compound; case; theory; excess potential energy over the defect-free crystal at t = 25.64 fs [eV]; excess potential energy over the defect-free crystal at t = 39.35 fs [eV]; excess potential energy over the defect-free crystal at t = 60.17 fs [eV]; excess potential energy over the defect-free crystal at t = 86.56 fs [eV]; excess potential energy over the defect-free crystal at t = 131.6 fs [eV]; excess potential energy over the defect-free crystal at t = 196.33 fs [eV]
Si3N4; primary N recoil, single run in a 182-atom β-Si3N4 supercell at 0 K, 29.7 eV primary knock-on atom not on a threefold axis, with 3 Si nearest neighbours, launched along [-0.5 1 -0.5 -0.02], 62° from head-on with one of them, on a line missing the N atom 4.8 Å ahead by 0.0 Å; r2SCAN molecular dynamics; 20.70; 24.37; 22.80; 18.28; 19.14; 18.32